First-principles data

Task: estimate the DFT (LDA) result for GaSbP6 (R3m) (under biaxial strain of +1% in the (0001) plane).
Answer: mean density of states in a window of roughly ±0.2 eV centred on EF 0.190 states/eV per atom

Q: What does DFT (LDA) give for MnFePd3Pt3 (Amm2) (on the lattice of MnFePd3Ni3)?
A: The mean density of states in a window of roughly ±0.2 eV centred on EF is 0.922 states/eV per atom, the spin polarization near the Fermi level is -7.38 % and the maximum local spin moment is 3.350 μB.

Q: What does DFT-PBEsol give for MnFe3 (Pmm2)?
A: The mean density of states in a window of roughly ±0.2 eV centred on EF is 1.103 states/eV per atom, the mean Fermi velocity ⟨vF⟩ is 3.078 10⁵ m/s, the VRH shear modulus G is 201.4 GPa, the polycrystalline Young's modulus (Hill) is 500.4 GPa, the Poisson's ratio (Voigt–Reuss–Hill average) is 0.242 and the polycrystalline longitudinal sound velocity is 7.973 km s⁻¹.

Q: What does WC give for PrY (R-3m) (remark: not the ground state)?
A: The mean density of states in a window of roughly ±0.2 eV centred on EF is 6.325 states/eV per atom, the mean Fermi velocity ⟨vF⟩ is 0.770 10⁵ m/s, the spin polarization near the Fermi level is 78.20 % and the maximum local spin moment is 2.243 μB.